- Sb substituting for Si at the coincidence interface of C54 TiSi2(001) with Ti-terminated TiN(111), most stable site, one solute atom per 1.38 nm², matched at 7:19 surface cells, rotated by 4.2°, TiN strained by -3.1% and -3.6%, with a the shortest axis and c the longest: DFT (r2SCAN) (remark: an idealized interface, with no sites tried inside the TiN; may not be fully relaxed; the host has moments that may be an artifact; the interface was relaxed in a higher electronic state) distance between the antimony solute and its closest titanium neighbor 2.64 Å, distance between the antimony solute and its closest silicon neighbor 2.79 Å, distance between the antimony solute and its closest nitrogen neighbor 3.63 Å, Sb solute charge from Bader analysis -0.95 e, site volume of the Sb solute from Voronoi tessellation 16.7 Å^3